Formula & Space group & Functional & Volume per atom [Å³ per atom] \\
\hline
La$_3$AuS$_6$ & #2 & hybrid DFT (HSE06) & 25.9 \\
Zr$_4$Cu$_2$Au$_2$AlGa$_3$ & #35 & DFT (PBEsol) & 18.8 \\
Ca3PdAl3Ge2 & P-62m & DFT (r2SCAN) & 20.4 \\
LiAgAl2S4 & I-4 & hybrid DFT (HSE06) & 20.6 \\